Computed values

GGA-PBEsol predicts that an adsorbed Ru3 cluster on an α-cristobalite SiO2(101) slab with areal densities of 2.4 nm⁻² for OSi(CH3)3 and 2.4 nm⁻² for OH (minimum-energy configuration found, non-reacted with the surface) (remark: the same calculation in r2SCAN+rVV10 missed its lab check; may include a change of the surface itself; an atom lies within the surface; rests on an intact structure that is metastable against reacting with the surface; the flat form isn't level) has an energy gain per atom on clustering of isolated adatoms (positive if clustering is favourable) of 1.80 eV, a detachment energy of one atom to an isolated adatom of 3.39 eV, a formation energy per atom with respect to bulk metal of 4.25 eV and a binding energy per atom relative to free atoms (positive = bound) of 3.52 eV.
GGA-PBEsol gives Fe_2 on single-layer MoTe2 (minimum-energy configuration found, non-reacted with the surface) (remark: the same calculation in r2SCAN+rVV10 missed its lab check; an atom lies within the surface; includes the cost of raising sunken adatoms to the surface; rests on an intact structure that is metastable against reacting with the surface) an energy gain per atom on clustering of isolated adatoms (positive if clustering is favourable) of -1.07 eV and a detachment energy of one atom to an isolated adatom of -2.14 eV.
GGA-PBEsol gives adsorbed Mn cluster of size n = 2 on Cu(100) (minimum-energy configuration found, non-reacted with the surface) (remark: the same calculation in r2SCAN+rVV10 missed its lab check) an energy gain per atom on clustering of isolated adatoms (positive if clustering is favourable) of 0.21 eV, a detachment energy of one atom to an isolated adatom of 0.43 eV and a binding energy per atom relative to free atoms (positive = bound) of 3.26 eV.
r²SCAN+rVV10 predicts that a 6-atom W cluster on bare hexagonal La2O3(0001) (lowest form found, unreacted with the surface) (remark: this method missed its lab check; rests on an intact structure that is metastable against reacting with the surface) has an energy gain per atom on clustering of isolated adatoms (positive if clustering is favourable) of 3.19 eV, a detachment energy of one atom to an isolated adatom of 4.34 eV, a formation energy per atom with respect to bulk metal of 2.98 eV, a binding energy per atom relative to free atoms (positive = bound) of 5.37 eV, a ΔE of fission into supported clusters of size 4 and 2 of 5.11 eV and a ΔE of fission into supported clusters of size 3 and 3 of 4.83 eV.
GGA-PBEsol gives adsorbed Zn cluster of size n = 3 on Mo(110) (minimum-energy configuration found, non-reacted with the surface) (remark: the same calculation in r2SCAN+rVV10 missed its lab check) an energy gain per atom on clustering of isolated adatoms (positive if clustering is favourable) of 0.16 eV, a detachment energy of one atom to an isolated adatom of 0.27 eV, a formation energy per atom with respect to bulk metal of -0.40 eV and a binding energy per atom relative to free atoms (positive = bound) of 1.98 eV.
r²SCAN+rVV10 gives Nb_6 cluster on the clean Ti-terminated TiN(111) surface (minimum-energy configuration found, non-reacted with the surface) (remark: this method missed its lab check; a larger cell may hold a lower, longer shape; the program warned about an electronic state; the slab's magnetism may be an artefact) an energy gain per atom on clustering of isolated adatoms (positive if clustering is favourable) of 0.68 eV and a detachment energy of one atom to an isolated adatom of 1.01 eV.
r²SCAN+rVV10 predicts that 6-atom In cluster on clean Si(100), p(2×2) asymmetric-dimer reconstruction (minimum-energy configuration found, non-reacted with the surface) (remark: this method missed its lab check; the flat form isn't level) has an energy gain per atom on clustering of isolated adatoms (positive if clustering is favourable) of 0.34 eV, a detachment energy of one atom to an isolated adatom of 0.18 eV, a binding energy per atom relative to free atoms (positive = bound) of 3.10 eV, a ΔE of fission into supported clusters of size 4 and 2 of 0.12 eV and a ΔE of fission into supported clusters of size 3 and 3 of 0.00 eV.
RPBE predicts that a 2-atom In cluster on bare WC(0001), ending in W (lowest form found, unreacted with the surface) (remark: the same calculation in r2SCAN+rVV10 missed its lab check) has an energy gain per atom on clustering of isolated adatoms (positive if clustering is favourable) of 0.11 eV, a detachment energy of one atom to an isolated adatom of 0.22 eV and a binding energy per atom relative to free atoms (positive = bound) of 2.41 eV.
rev-vdW-DF2 predicts that Rh_6/m-ZrO2(-111) (clean surface) (minimum-energy configuration found, non-reacted with the surface) (remark: the same calculation in r2SCAN+rVV10 missed its lab check; rests on an intact structure that is metastable against reacting with the surface) has an energy gain per atom on clustering of isolated adatoms (positive if clustering is favourable) of 1.32 eV and a detachment energy of one atom to an isolated adatom of 1.55 eV.
r²SCAN+rVV10 gives a 5-atom Mn cluster on Rh(111) (lowest form found, unreacted with the surface) (remark: this method missed its lab check; the slab's magnetism may be an artefact) an energy gain per atom on clustering of isolated adatoms (positive if clustering is favourable) of 0.14 eV, a detachment energy of one atom to an isolated adatom of 0.30 eV, a binding energy per atom relative to free atoms (positive = bound) of 3.86 eV and a ΔE of fission into supported clusters of size 3 and 2 of 0.39 eV.
r²SCAN+rVV10 predicts that a 3-atom Re cluster on bare C54-TiSi2(001) (lowest form found, unreacted with the surface) (remark: this method missed its lab check; rests on an intact structure that is metastable against reacting with the surface; the flat form may be barely stable, or a saddle; the thin slab distorts; the surface is metastable, as it has a lower form) has an energy gain per atom on clustering of isolated adatoms (positive if clustering is favourable) of 0.48 eV, a detachment energy of one atom to an isolated adatom of 0.72 eV, a formation energy per atom with respect to bulk metal of 1.87 eV and a binding energy per atom relative to free atoms (positive = bound) of 6.09 eV.
GGA-PBEsol predicts that Rh6 on θ-TaN(0001) terminated by a full NH layer in place of the next N (minimum-energy configuration found, non-reacted with the surface) (remark: the same calculation in r2SCAN+rVV10 missed its lab check; the intact adatom is only metastable; rests on an intact structure that is metastable against reacting with the surface; an idealized termination) has an energy gain per atom on clustering of isolated adatoms (positive if clustering is favourable) of 1.50 eV and a detachment energy of one atom to an isolated adatom of 2.20 eV.
RPBE gives a supported Mn_3 cluster on bare ZrN(100) (minimum-energy configuration found, non-reacted with the surface) (remark: the same calculation in r2SCAN+rVV10 missed its lab check; the program warned about an electronic state) an energy gain per atom on clustering of isolated adatoms (positive if clustering is favourable) of 0.46 eV, a detachment energy of one atom to an isolated adatom of 0.73 eV and a binding energy per atom relative to free atoms (positive = bound) of 1.93 eV.
RPBE predicts that a supported Ni_3 cluster on bare TaC(100) (minimum-energy configuration found, non-reacted with the surface) (remark: the same calculation in r2SCAN+rVV10 missed its lab check) has an energy gain per atom on clustering of isolated adatoms (positive if clustering is favourable) of 0.56 eV, a detachment energy of one atom to an isolated adatom of 0.77 eV, a formation energy per atom with respect to bulk metal of 0.58 eV and a binding energy per atom relative to free atoms (positive = bound) of 3.55 eV.
GGA-PBEsol predicts that a 4-atom Mg cluster on Ru(0001), with a quarter layer of O in hcp hollows (2×2) (lowest form found, unreacted with the surface) (remark: the same calculation in r2SCAN+rVV10 missed its lab check; a larger cell may hold a lower, longer shape; rests on an intact structure that is metastable against reacting with the surface) has an energy gain per atom on clustering of isolated adatoms (positive if clustering is favourable) of -0.05 eV, a detachment energy of one atom to an isolated adatom of -0.10 eV, a formation energy per atom with respect to bulk metal of -0.59 eV, a binding energy per atom relative to free atoms (positive = bound) of 2.31 eV and a ΔE of fission into supported clusters of size 2 and 2 of -0.30 eV.
rev-vdW-DF2 gives W_2/m-WO3(001) (clean surface) (minimum-energy configuration found, non-reacted with the surface) (remark: the same calculation in r2SCAN+rVV10 missed its lab check; may include a change of the surface itself; an atom lies within the surface; rests on an intact structure that is metastable against reacting with the surface) an energy gain per atom on clustering of isolated adatoms (positive if clustering is favourable) of -0.34 eV and a detachment energy of one atom to an isolated adatom of -0.68 eV.